Computed values

Compound; Symmetry; System; Theory; Remark; Surface energy γ [J m⁻²]
LaCoGe3; I4mm; (100) surface, 8.6 Å film; optPBE-vdW; doubtful: it includes the strain energy of another functional's geometry; 1.04
MgCuSb; #186; (10-10) surface, 11.2 Å film; MS0; doubtful: it includes the strain energy of another functional's geometry; 0.99
Zr4N3; #139; (100) surface, 4.5 Å film; DFT (PBEsol); -; 1.66
TaPt5; #65; (100) surface, 9.8 Å film; DFT (r2SCAN); -; 2.36